We ran transition-state theory on rev-vdW-DF2//r2SCAN+rVV10 on the reaction [CH3O]* + Mo(cht)(CO)3 → [CH3O]Mo(cht)(CO)2* + CO (Mo(cht)(CO)3 = tricarbonyl(cycloheptatriene)molybdenum) at a full inhibitor layer of trimethoxy(propyl)silane (bound by Si(nPr)(OMe)3 → SiC5H13O2* + CH3O*; 1.7 per nm²), less one molecule per cell, on TiN(100) (clean surface) (1.78 nm² cell, gas at 10 Pa) (remark: not checked against measurements; a spectator ligand has slipped on or left its metal; the separated products may be too high; with estimated vibrations) and found that its Arrhenius activation energy of desorption of the gaseous product (250 °C) is 0.97 eV and its log10 of the rate constant of desorption of the gaseous product in s⁻¹ (250 °C) is 7.5.